First-principles data

formula, case, functional, remark, E(+2/0) − E_V in terms of the 4H-SiC valence band edge [eV]
"O vacancy defect near the polar-face SiO₂/4H-SiC interface, model no. 3", "1.1 Å into the amorphous SiO2 from interface 1, the Si face, (0001), of 4H-SiC against SiO2, at a site bonded to 2 Si", TASK, one site in one model; the same calculation in HSE06 missed its lab check, 0.25